Simulation summary

Within r²SCAN+rVV10//rev-vdW-DF2, SiH2I2 on Si-precovered (15.6 nm⁻²), Si-terminated NiSi2(111) (simulation cell of 1.15 nm² in the surface plane) (remark: the same calculation in rev-vdW-DF2 missed its lab check on clean surfaces) is found to have an adsorption energy (negative if bound) of -0.50 eV and a change in adsorption energy from the clean surface (positive if weaker) of 0.04 eV.
the transition state of the gas-phase insertion VCl4 + SiF2 → V(SiClF2)Cl3 (doublet path) was studied in ωB97X-D3(BJ), where its magnitude of the imaginary frequency equals 47 cm-1, its total Hirshfeld charge on the first reactant's atoms equals 0.09 e and its net spin population on the first reactant's atoms equals 1.00.
The reaction O-H* + SnMe(NMe2)3 → O-Sn(NMe2)3* + CH4 (first ligand exchange) on α-cristobalite SiO2(101) at a hydroxyl coverage of 4.9 nm⁻² (one OH per silanol Si) (periodic cell with a 1.63 nm² cross section) was studied in r²SCAN+rVV10, where its highest occupied level of the slab (after the step, with any gaseous product gone, relative to vacuum) equals -5.05 eV, its lowest unoccupied level of the slab (after the step, with any gaseous product gone, relative to vacuum) equals -1.56 eV and its change in the cell's outward dipole (after the step, with any gaseous product gone, from the surface before the step) equals 0.99 e Å.
Within HSE06 on r²SCAN geometries, an H atom (neighbours In at 1.84 Å (which has 5 O), Ga at 1.89 Å (5 O); nearest O at 2.35 and 2.48 Å) at interstitial H (charge -1; as H on metal; nearest metals In at 1.8 Å, Ga at 1.9 Å, Ga at 2.7 Å, Ga at 3.2 Å and In at 3.2 Å) in a-In–Ga–Zn–O with cation ratio In:Ga:Zn = 2:1:1 (remark: such values missed their lab check, which had only other elements; a learned potential made the glass; the structure isn't a minimum in HSE06; usually not the lowest form at this charge; includes a lasting rearrangement of the glass) is found to have a quadrupole coupling C_Q of ²H of 0.062 MHz and a field-gradient asymmetry η of 0.25.
Within RPBE//rev-vdW-DF2, the reaction Rh(hfac)(CO)2* → Rh(hfac)(CO)* + CO* on Rh(111) precovered with 5.7 NH per nm² (1.57 nm² cell, hfac: hexafluoroacetylacetonate) is found to have an activation barrier from the adsorbed reactant of 0.23 eV, an energy of the transition state relative to the gas-phase reactant of -0.22 eV and an energy of the transition state less that on the clean surface, both relative to the gas of -0.08 eV.
Within DFT-HSE06, a Cd-for-Li substitution in ferroelectric TaLiO3 (R3c) is found to have a distance from the Cd atom to its nearest neighbour, O (charge +1) of 2.13 Å and a displacement of the Cd atom from the lattice site (charge +1) of 0.25 Å.
A Ga atom (bonded to 4 O; 2.33 Å from the defect) at interstitial H (charge -1; as a hydroxyl; nearest metals Ga at 2.2 Å, Ga at 2.3 Å, Ga at 2.3 Å, Ga at 2.6 Å and Ga at 2.7 Å) in indium gallium oxide (amorphous, 1 In per 5 Ga) was studied in DFT-r2SCAN (remark: not checked against measurements; a learned potential made the glass; metals trap two of the electrons, and in HSE06 such forms are almost never as stable as charge +1; includes a lasting rearrangement of the glass; without the cell's charged background, about 0.2 eV higher per unit of positive charge; with the core hole its sign may differ), where its initial-state Ga 1s binding-energy shift (relative to its element's mean in the defect-free film) equals -0.37 eV and its initial-state Ga 1s binding-energy shift (relative to the same atom without the defect) equals 0.09 eV.
the oxidation of the germanium model compound Ge(OH)3–GeH3 at its Ge–Ge bond by the ClO⁻ anion in water (3 extra explicit waters, c(etchant) = 1 mol/L, oxidation in one step) was studied in ωB97M-V/C-PCM//B3LYP-D4 (remark: this method missed its lab check; only the oxidant's O transfer was searched, and its Cl transfer may be much faster; ωB97M-V's barriers for Ge and SiGe are far above those from measured etch rates), where its Gibbs energy barrier at 25 °C (largest rise from the reactants or any minimum reached first) equals 69.1 kJ/mol and its log10 of the Eyring rate per bond in s⁻¹ (25 °C, 1 mol/L of etchant) equals 0.7.
Within DFT-PBEsol, Sc/Mo co-substituted Pca2₁ ZrO2 (Sc on 6.25% of cation sites, Mo on 3.12% of cation sites) (σ = 0, Zr29Sc2MoO64 SQS (one configuration), homogeneous P reversal through Pbcm, O anions traversing the metal planes) (remark: the same calculation in r2SCAN+rVV10 missed its lab check; real films switch at far lower fields) is found to have an intrinsic coercive field from the path's steepest slope (forward) of 14.4 MV/cm and an intrinsic coercive field from the path's steepest slope (backward) of 14.5 MV/cm.
A Ge-for-La substitution in hexagonal La2O3 (P-3m1) (spin magnetic moments of 1 and 0 μB in charge states -2 and -3, respectively) was studied in HSE06 + one-dimensional multiphonon theory (remark: one charge is never the lowest (negative U); it has rearranged away from the named sites; such values missed their lab check badly, and real capture can be far faster), where its direct multiphonon capture cross-section at 300 K (electron capture at charge -2) equals 6.5e-18 cm², its direct multiphonon capture cross-section at 150 K (electron capture at charge -2) equals 1.3e-18 cm², its direct multiphonon capture cross-section at 450 K (electron capture at charge -2) equals 1.2e-17 cm², its direct multiphonon capture coefficient at 300 K (electron capture at charge -2) equals 7.4e-11 cm³/s and its activation energy of the capture cross-section near 300 K (electron capture at charge -2) equals 0.05 eV.
SiH2I2* → SiH2I* + I* on Co/Si-terminated CoSi(100) with 2.6 acac per nm² (1.56 nm² cell, acac: acetylacetonate) was studied in harmonic transition-state theory on r²SCAN+rVV10//rev-vdW-DF2 (remark: the same calculation in rev-vdW-DF2 missed its lab check on clean surfaces' barriers; the slab's lower magnetic state isn't used), where its log10 of the reaction probability per collision from the gas (300 °C, if the layer doesn't block it) equals 0.0.
An Al–H defect pair (Al_{C}–H_{i}) in cubic diamond (C) (spin magnetic moments of 0 and 1 μB in charge states 0 and -1, respectively) was studied in DD-r²SCAN (remark: the pair isn't bound at some charges; one vibration describes it poorly; from an extrapolated curve; such values missed their lab check), where its Huang Rhys factor (charge -1, from the geometry of charge 0) equals 27.